DFT results

- Ba2Ti3Nb4O18 in P21/c: r2SCAN + spin-orbit coupling valence spin splitting 0.00 meV, valence spin splitting coefficient α 0.00 eV Å, conduction spin splitting 0.00 meV, conduction spin splitting coefficient α 0.00 eV Å
- CaBi4O9 in P2/c: r2SCAN + spin-orbit coupling valence spin splitting 0.00 meV, valence spin splitting coefficient α 0.00 eV Å, conduction spin splitting 0.00 meV, conduction spin splitting coefficient α 0.00 eV Å
- Sr2SnS3 in C2/c: r2SCAN + spin-orbit coupling valence spin splitting 0.00 meV, valence spin splitting coefficient α 0.00 eV Å, conduction spin splitting 0.00 meV, conduction spin splitting coefficient α 0.00 eV Å
- BiAuO2 in R-3m: r2SCAN + spin-orbit coupling valence spin splitting 0.00 meV, valence spin splitting coefficient α 0.00 eV Å, conduction spin splitting 0.00 meV, conduction spin splitting coefficient α 0.00 eV Å